Computed values

[HSE06] Sr2AgCuAs2 (space group Amm2): computed band gap = 0.57 eV
[r2SCAN] SrPO3F (space group P21/c), (001)-oriented surface, thickness t = 10.3 Å: computed smallest direct gap = 5.724 eV
[r²SCAN-L] LuTaO4 (space group P2/c), lutetium-site iridium, 1 out of 4 (remark: doubtful: it includes the strain energy of another functional's geometry): substitution energy = 8.87 eV
[r2SCAN] AgH2SO5 (space group P-1), neutral silver vacancy defect (site 1 of 2), 36-atom supercell, elemental reference states: defect formation energy = 1.63 eV